Within DFT (PBE), the orthorhombic Au3Bi(100) surface (#59) (4.6 Å film) is found to have an average nearest-neighbor distance of 2.821 Å, a height difference between the highest and lowest nuclei in the film of 2.675 Å and a minimum nearest-neighbour distance of 2.788 Å.
Within DFT (PBEsol), the (11-20) surface of GaAl2Sb3 (P3m1) (4.4 Å film) is found to have an average nearest-neighbor distance of 2.617 Å, a height difference between the highest and lowest nuclei in the film of 2.778 Å and a minimum nearest-neighbour distance of 2.604 Å.
the cubic SnOS(001) surface (#198) (11.5 Å film) was studied in DFT (PBEsol), where its average nearest-neighbor distance equals 2.167 Å, its height difference between the highest and lowest nuclei in the film equals 10.94 Å and its minimum nearest-neighbour distance equals 1.969 Å.
the orthorhombic-I hafnia(001) surface (#61) (5.0 Å film) was studied in DFT (PBEsol), where its average nearest-neighbor distance equals 1.993 Å, its height difference between the highest and lowest nuclei in the film equals 4.186 Å and its minimum nearest-neighbour distance equals 1.933 Å.
the orthorhombic SnGeO4(100) surface (#31) (6.2 Å film) was studied in DFT (PBE), where its average nearest-neighbor distance equals 1.857 Å, its height difference between the highest and lowest nuclei in the film equals 6.161 Å and its minimum nearest-neighbour distance equals 1.765 Å.
Within DFT (PBEsol), the tetragonal FeCoNi(110) surface (#107) (5.2 Å film) is found to have an average nearest-neighbor distance of 2.413 Å, a height difference between the highest and lowest nuclei in the film of 3.503 Å and a minimum nearest-neighbour distance of 2.393 Å.
the rhombohedral B2AsSb(11-20) surface (#160) (8.9 Å film) was studied in DFT (PBEsol), where its average nearest-neighbor distance equals 2.092 Å, its height difference between the highest and lowest nuclei in the film equals 7.796 Å and its minimum nearest-neighbour distance equals 2.024 Å.
the FeB-type zirconium monogermanide(010) surface (7.9 Å film) was studied in DFT (PBE), where its average nearest-neighbor distance equals 2.655 Å, its height difference between the highest and lowest nuclei in the film equals 6.121 Å and its minimum nearest-neighbour distance equals 2.582 Å.
Within PBE+D3(BJ), a 2D form of 1T-hafnium diselenide (1 layer) is found to have an average nearest-neighbor distance of 2.672 Å, a thickness t measured between outermost atomic centres of 3.164 Å and a lattice parameter along the a axis of 3.730 Å.
A thin (001)-oriented layer of Pt2GeSi (about 7 Å thick (on the ordered crystal's own axes), with V for the outermost Ge) was studied in DFT (PBEsol), where its average nearest-neighbor distance equals 2.406 Å, its thickness t measured between outermost atomic centres equals 5.474 Å and its first-neighbor distance from a substitutional site to the film's host atoms equals 2.588 Å.
A 2D form of trigonal PtSSe (#156) (3 layers) was studied in rev-vdW-DF2, where its average nearest-neighbor distance equals 2.457 Å, its thickness t measured between outermost atomic centres equals 12.55 Å and its mean interlayer d-spacing equals 5.001 Å.
Within DFT (PBEsol), the hexagonal AgAl(11-20) surface (#187) (5.8 Å film) is found to have an average nearest-neighbor distance of 2.646 Å, a height difference between the highest and lowest nuclei in the film of 4.042 Å and a minimum nearest-neighbour distance of 2.644 Å.
the nickel(111) surface (8.0 Å film) was studied in DFT (PBEsol), where its average nearest-neighbor distance equals 2.428 Å, its height difference between the highest and lowest nuclei in the film equals 5.938 Å and its minimum nearest-neighbour distance equals 2.428 Å.
Within DFT (PBE), the (100) surface of BaS2 (Cmmm) (8.6 Å film) is found to have an average nearest-neighbor distance of 2.439 Å, a height difference between the highest and lowest nuclei in the film of 6.324 Å and a minimum nearest-neighbour distance of 2.142 Å.
Within DFT (PBE), the rhombohedral Ga4P2AsSb(11-20) surface (#160) (4.1 Å film) is found to have an average nearest-neighbor distance of 2.377 Å, a height difference between the highest and lowest nuclei in the film of 3.087 Å and a minimum nearest-neighbour distance of 2.314 Å.
The (10-10) surface of NiAs-type SnCu (P63/mmc) (3.6 Å film) was studied in r2SCAN meta-GGA, where its average nearest-neighbor distance equals 2.541 Å, its height difference between the highest and lowest nuclei in the film equals 1.791 Å and its minimum nearest-neighbour distance equals 2.502 Å.